* 2H-AlN, B on the Al site paired with Ga on the Al site, charge +1, C1 symmetry, local vibrational mode: the highest of 2: PBEsol at r²SCAN's lattice harmonic wavenumber 965 cm-1
* beta-Ga2O3 in C2/m, Li on Ga's site next to Si on Ga's site, charge 0, at a 4-fold site of Ga, C1 symmetry, local vibrational mode: the highest of 3, mainly a stretch of O-Si: PBEsol at r²SCAN's lattice (remark: its lab check passed, but had no case like this) harmonic wavenumber 957 cm-1